Simulation summary

compound	system	theory	remark	result
dissociation of adsorbed H2O into adsorbed OH and an adsorbed H atom on Si-terminated PtSi(011) (axes b < a < c)	-	harmonic transition-state theory on r2SCAN+rVV10//rev-vdW-DF2	the same calculation in rev-vdW-DF2 missed its lab check on barriers	log₁₀ of the forward rate constant kf (s⁻¹) at 200 °C 10.3; log₁₀ of the forward rate constant kf (s⁻¹) at 300 °C 10.6; log₁₀ of the forward rate constant kf (s⁻¹) at 400 °C 10.8; 300 °C reverse rate constant per site at unit coverages, log10(k/s⁻¹) -5.8; log10 of the reaction probability per incident gas molecule at 300 °C 0.0
the reaction MoCl5* + H* → MoCl4* + HCl* on Si-terminated tetragonal MoSi2(112) precovered with 7.3 H per nm²	1.24 nm² cell	harmonic transition-state theory on r2SCAN+rVV10//rev-vdW-DF2	the same calculation in rev-vdW-DF2 missed its lab check on clean surfaces' barriers; the layer rearranges into a higher form than its reference, and a lower one may exist; it may split as it lands; the surface itself rearranges; the barrier may be too low, as DFT didn't follow the whole path; DFT didn't follow the whole path; may be too fast, as any rise to the separated fragments isn't counted	log10 of the forward rate coefficient in s⁻¹ per surface site at 200 °C, for unit coverages of the reactants -13.3; log10 of the forward rate coefficient in s⁻¹ per surface site at 300 °C, for unit coverages of the reactants -8.7; log10 of the forward rate coefficient in s⁻¹ per surface site at 400 °C, for unit coverages of the reactants -5.5
decomposition of adsorbed Mo(HN(CH3)2)(NH) to adsorbed Mo(NH) and HN(CH3)2 on the (001) surface of β-Mo2N terminated by molybdenum and nitrogen	-	harmonic transition-state theory on rev-vdW-DF2	this method missed its lab check on barriers	log₁₀ of the forward rate constant kf (s⁻¹) at 200 °C 0.7; log₁₀ of the forward rate constant kf (s⁻¹) at 300 °C 2.9; log₁₀ of the forward rate constant kf (s⁻¹) at 400 °C 4.4
reaction Ru(EtCp)2* + O* → Ru(cyclo[C(CHCH3)CHCHCHCH])(EtCp)* + OH* on Ru(0001) precovered with 7.5 O per nm²	1.59 nm² cell	harmonic transition-state theory on optB88-vdW//rev-vdW-DF2	the same calculation in rev-vdW-DF2 missed its lab check on clean surfaces' barriers; may be too fast, as any rise to the separated fragments isn't counted	log10 of the forward rate coefficient in s⁻¹ per surface site at 200 °C, for unit coverages of the reactants -2.7; log10 of the forward rate coefficient in s⁻¹ per surface site at 300 °C, for unit coverages of the reactants 0.1; log10 of the forward rate coefficient in s⁻¹ per surface site at 400 °C, for unit coverages of the reactants 2.1
bond scission of adsorbed C2H2 that gives CHC* and H* on rhodium (111)	-	harmonic transition-state theory on rev-vdW-DF2	this method missed its lab check on barriers	log₁₀ of the forward rate constant kf (s⁻¹) at 200 °C 4.6; log₁₀ of the forward rate constant kf (s⁻¹) at 300 °C 6.2; log₁₀ of the forward rate constant kf (s⁻¹) at 400 °C 7.3; 300 °C reverse rate constant per site at unit coverages, log10(k/s⁻¹) 7.3; log10 of the reaction probability per incident gas molecule at 300 °C 0.0
scission of CH2CNH* into CH2CN* and H* on the (100) face of the δ phase of Ni2Si terminated by Ni (axes b < a < c)	-	harmonic transition-state theory on RPBE//rev-vdW-DF2	-	log₁₀ of the forward rate constant kf (s⁻¹) at 200 °C 4.5; log₁₀ of the forward rate constant kf (s⁻¹) at 300 °C 6.2; log₁₀ of the forward rate constant kf (s⁻¹) at 400 °C 7.4; 300 °C reverse rate constant per site at unit coverages, log10(k/s⁻¹) 4.2; log10 of the reaction probability per incident gas molecule at 300 °C -1.6
formation of cyclo[C(CHCH3)CHCHCHCH]* and OH* from adsorbed ethylcyclopentadienyl and O* on Co(0001)	-	harmonic transition-state theory on RPBE//rev-vdW-DF2	-	log10 of the forward rate coefficient in s⁻¹ per surface site at 200 °C, for unit coverages of the reactants -0.3; log10 of the forward rate coefficient in s⁻¹ per surface site at 300 °C, for unit coverages of the reactants 2.0; log10 of the forward rate coefficient in s⁻¹ per surface site at 400 °C, for unit coverages of the reactants 3.6; 300 °C reverse rate constant per site at unit coverages, log10(k/s⁻¹) 5.2
dissociation of Al(CH3CH(CH2)CH3)I2* into Al(CH3CH(CH2)CH3)I* and I* on Al-terminated Al3Ti(110)	-	harmonic transition-state theory on r2SCAN+rVV10//rev-vdW-DF2	the same calculation in rev-vdW-DF2 missed its lab check on barriers; an adsorbate has partly split	log₁₀ of the forward rate constant kf (s⁻¹) at 200 °C 11.8; log₁₀ of the forward rate constant kf (s⁻¹) at 300 °C 11.9; log₁₀ of the forward rate constant kf (s⁻¹) at 400 °C 12.0
reaction C2* → 2 C* on Ru/Si-terminated CsCl-type RuSi(110)	-	harmonic transition-state theory on RPBE//rev-vdW-DF2	the surface itself rearranges; only an estimate, as no saddle converged	log₁₀ of the forward rate constant kf (s⁻¹) at 200 °C -3.5; log₁₀ of the forward rate constant kf (s⁻¹) at 300 °C -0.6; log₁₀ of the forward rate constant kf (s⁻¹) at 400 °C 1.4; 300 °C reverse rate constant per site at unit coverages, log10(k/s⁻¹) 4.4
NH3* + Cl* → NH2* + HCl* on Mo(110)	-	harmonic transition-state theory on r2SCAN+rVV10//rev-vdW-DF2	the same calculation in rev-vdW-DF2 missed its lab check on barriers; probably too high; only an estimate, as no saddle converged	log10 of the forward rate coefficient in s⁻¹ per surface site at 200 °C, for unit coverages of the reactants -5.1; log10 of the forward rate coefficient in s⁻¹ per surface site at 300 °C, for unit coverages of the reactants -1.8; log10 of the forward rate coefficient in s⁻¹ per surface site at 400 °C, for unit coverages of the reactants 0.5; 300 °C reverse rate constant per site at unit coverages, log10(k/s⁻¹) 11.9
reaction CN* → C* + N* on Si-terminated C49-TiSi2(021) (axes a < c < b)	-	harmonic transition-state theory on r2SCAN+rVV10//rev-vdW-DF2	the same calculation in rev-vdW-DF2 missed its lab check on barriers	log₁₀ of the forward rate constant kf (s⁻¹) at 200 °C 6.3; log₁₀ of the forward rate constant kf (s⁻¹) at 300 °C 7.5; log₁₀ of the forward rate constant kf (s⁻¹) at 400 °C 8.4; 300 °C reverse rate constant per site at unit coverages, log10(k/s⁻¹) -5.7
the reaction SiBrCl2* → SiCl2* + Br* on Si-terminated Mo3Si(110)	-	harmonic transition-state theory on r2SCAN+rVV10//rev-vdW-DF2	the same calculation in rev-vdW-DF2 missed its lab check on barriers	log₁₀ of the forward rate constant kf (s⁻¹) at 200 °C 10.2; log₁₀ of the forward rate constant kf (s⁻¹) at 300 °C 10.6; log₁₀ of the forward rate constant kf (s⁻¹) at 400 °C 11.0; 300 °C reverse rate constant per site at unit coverages, log10(k/s⁻¹) 10.7